HSE06 gives Os on Si's site in α-quartz SiO2 in P3221 (in its lowest form at each charge) (remark: the spin is unsure; not checked against measurements) a relaxation volume in charge state 0 of 8.7 Å³, a biaxial strain coefficient of the formation energy, (001) plane, tensile strain positive, charge state q = 0 of -3 meV/%, a dE_f/dε for uniaxial stress ∥ [100] (ε > 0 in tension, q = 0, min. over orientations) of -17 meV/% and a rate of change of the formation energy with uniaxial-stress tensile strain along [100], q = 0, highest value over orientations of 28 meV/%. r²SCAN+rVV10//rev-vdW-DF2 predicts that the reaction Ru(cymene)(chd)(g) + 5 H2(g) → Ru(s) + 8 C2H4(g) (chd: 1,3-cyclohexadiene, cymene: p-cymene) (remark: this method missed its lab check, putting depositions too far uphill) has a ZPE-uncorrected reaction energy (electronic energies only) of 3.06 eV, a ΔG at 200 °C with each gas at 1 bar of 0.80 eV, a ΔG at 300 °C with each gas at 1 bar of 0.25 eV and a ΔG at 400 °C with each gas at 1 bar of -0.28 eV. HSE06 gives the point defect Va(O) in β-Ga2O3 (3-fold Ga-coordinated O site, mean distance 1.91 Å, total magnetic moment 1 μB for q = +1 and 0 μB for q = 0, metastable configuration for q = 0) (remark: one charge is never the lowest (negative U)) a mass-weighted lattice relaxation ΔQ between the +1 and 0 charge states of 3.93 amu^½ Å and a ΔR_max between charge states +1 and 0 of 0.32 Å. r²SCAN gives an O atom (bonded to 2 In and 1 Zn at 1.88 to 2.05 Å) in a-InGaZnO4 (cooling rate 3 K/ps) (defect-free quenched configuration #4) (remark: such values missed their lab check; a learned potential made the glass) a ¹⁷O quadrupolar coupling constant C_Q of 5.13 MHz and an EFG tensor asymmetry of 0.33. r²SCAN predicts that a freestanding nanowire (growth direction [111], diameter 1.18 nm) of Mo in No. 229 (19 atoms per unit cell) has an average bond length change upon relaxation from the ideal cut of -2.0 % and a largest center-to-center distance between atoms across the nanowire of 9.9 Å. r²SCAN+rVV10 gives La,Nb-codoped polar orthorhombic HfO2 (Pca2₁) with 6.25% La and 6.25% Nb on the cation sites ((001) film, -2% biaxial strain, one Hf28La2Nb2O64 SQS) an effective coordination number of La of 6.8, an average first-shell bond length of La of 2.347 Å, an effective coordination number of Hf of 6.7, an average first-shell bond length of Hf of 2.118 Å, an effective coordination number of Nb of 6.5 and an average first-shell bond length of Nb of 2.035 Å. transition-state theory on HSE06-D3(BJ)//r²SCAN+rVV10 gives the reaction TiCl4 → TiCl3* + Cl* on non-crystalline HfO2 with 6.7 surface OH groups per square nanometer (1.19 nm² supercell, gas pressure 10 Pa) (remark: r2SCAN+rVV10 missed its lab check on sticking probabilities; a lower path may exist; a proton moves first, over the path's highest saddle; includes a surface proton's move; one patch of a glass that a learned potential made; other bonds change too; the adsorbed molecule has a nearly broken bond) a base-10 logarithm of the unimolecular rate constant from the adsorbed state in s⁻¹ at 250 °C of 6.5. rev-vdW-DF2//r²SCAN+rVV10 predicts that the etch step I(g) → I (on its neighbour Si), with the surface's Si-Si parted (the first reaction of I• near the Si-Si chain bond of (*Si)(*SiH)2SiI) on Si(110) with one H bonded to every outermost Si atom (1.25 nm² surface cell) (remark: not checked against measurements; without the halogen atom's spin-orbit coupling) has a pre-reaction adsorption energy, negative for a bound state of -0.57 eV and a ΔE_rxn (separated reactants → product) of -0.46 eV.